At the r2SCAN meta-GGA level, orthorhombic Ca2ZnAl (space group Pmc2_1) shows a bulk modulus of 35 GPa. At the r2SCAN meta-GGA level, Cu as a dilute alloying solute in rhombohedral HfTiCN (space group R3m) shows a heat of solution of Cu of 2.20 eV, a heat of solution of Cu at saturation of 2.20 eV, a change of volume by one atom of Cu of -1.6 Å³ and an excess of the heat at saturation over that from the element of 0.00 eV. At the r2SCAN meta-GGA level, the (231) surface plane of tetragonal Ba12Zn12PdZrS28 (space group I4/m) (remark: perhaps lowered by a distortion) shows a surface energy of 0.56 J/m². According to r2SCAN meta-GGA, the (11-26) surface plane of rhombohedral Zr6CN3 (space group R3) has a surface energy of 2.22 J/m². At the r2SCAN meta-GGA level, the (110) surface plane of orthorhombic YSc7V7O28(NO4) (space group Fmm2) shows a surface energy of 0.74 J/m². According to r2SCAN meta-GGA, the (102) surface plane of tetragonal Be2GaPN4 (space group I-42m) has a surface energy of 2.43 J/m². At the r2SCAN meta-GGA level, the (10-10) surface of Sc2TaN3 (space group P63/mmc) shows a work function of 3.05 eV. At the r2SCAN meta-GGA level, the (104) surface plane of tetragonal NaNi2Ge2 (space group I4/mmm) (NSP calculation) shows a surface energy of 0.86 J/m². At the HSE06 hybrid DFT level, Te2O5 (space group P21) shows a theoretical least direct gap of 3.36 eV, a theoretical band gap with spin-orbit coupling of 3.21 eV, a density of 5.51 g/cm³ and an energy above competing phases of -11 meV/atom. When Te2O5 (P21) is measured, the density is 5.69 g/cm³. According to r2SCAN meta-GGA, tetragonal PrCoSi (space group P4/nmm) has a density of 6.49 g/cm³, an energy above competing phases of -64 meV/atom and a states at Fermi level of 0.31 per eV per atom. At the HSE06 hybrid DFT level, triclinic ZnNi9O10 (space group P-1) shows a largest atomic moment of 1.69 μB, a magnetisation of 0.13 T and a lead of parallel spins over the best other order of -94 meV per magnetic atom. According to r2SCAN meta-GGA, Fe5CoAl6 (space group P2/m) has a mean energy of a set of vacancies of 0.63 eV. According to r2SCAN meta-GGA, the (101) surface plane of tetragonal MgGa2Te4 (space group I-4) has a surface energy of 0.43 J/m². According to r2SCAN meta-GGA, tetragonal BaSc4RuIr3 (space group P4/nmm) has a density of 8.97 g/cm³, a cohesive energy of 5.93 eV/atom and a states at Fermi level of 0.397 per eV per atom. At the r2SCAN+rVV10 level, the (10-11) surface plane of hexagonal TlBi2 (space group P6/mmm) shows a work function of 3.92 eV. At the r2SCAN meta-GGA level, the (11-23) surface of SnGe2 (space group P-3m1) shows a work function of 4.22 eV. According to r2SCAN meta-GGA, tetragonal LiAlS2 (space group I-42d) has a density of 2.06 g/cm³ and a cohesive energy of 4.24 eV/atom. At the r2SCAN meta-GGA level, orthorhombic SrHfN2 (space group Pna2_1) shows an electronic permittivity by r2SCAN of 5.17. According to r2SCAN meta-GGA, Co3NiAlSi3 (space group Pm) has a volume of 11.8 Å³ per atom. At the r2SCAN meta-GGA level, tetragonal Pt2CuIn (space group P4/mmm) shows a volume of 15.4 Å³ per atom. At the DFT (PBEsol) level, hexagonal Nb16InPbSi6C8 (space group P-6) shows a net magnetic moment of 0.00 μB per atom. At the r2SCAN+rVV10 level, the (0001) surface plane of trigonal TlSnNb2S4 (space group P-3m1) shows a work function of 6.14 eV. At the r2SCAN meta-GGA level, rhombohedral Sc16Ni3Pd5 (space group R3m) shows a formation energy of -0.54 eV per atom. According to HSE06 hybrid DFT, Pb16PtZr16O47 (space group P1) has a theoretical band gap with spin-orbit coupling of 2.63 eV, a density of 7.99 g/cm³ and an energy above competing phases of 94 meV/atom. According to r2SCAN meta-GGA, the (103) surface plane of tetragonal NaBe2BO4 (space group I-42m) has an ionization potential of 4.14 eV. At the r2SCAN meta-GGA level, ReIrSi2 (space group P21) shows a formation energy of -0.43 eV per atom. According to r2SCAN meta-GGA, Zr2TiVN4 (space group R-3m) has an energy above competing phases of 67 meV/atom and a states at Fermi level of 0.29 per eV per atom. According to r2SCAN meta-GGA, orthorhombic Y5Ni10Ir2 (space group Imm2) has a volume of 15.9 Å³ per atom. At the r2SCAN meta-GGA level, orthorhombic Mn2FeGaAl2 (space group Pmmm) shows a bulk modulus of 114 GPa. According to DD-r2SCANH with spin-orbit coupling, monoclinic ordered CaHf0.5Ti0.5O3 (space group P2_1/c) has a theoretical band gap of 5.31 eV. According to r2SCAN+rVV10, GaSb has a net magnetic moment of 0.00 μB per atom. At the r2SCAN meta-GGA level, orthorhombic ZrCo (space group Cmcm) shows a net magnetic moment of 0.00 μB per atom.